Compound	Symmetry	Functional	Theoretical band gap [eV]
MgNbFe4	F-43m	DFT (PBEsol)	0.00
Ga7AlBi8	F-43m	r2SCAN+rVV10	0.00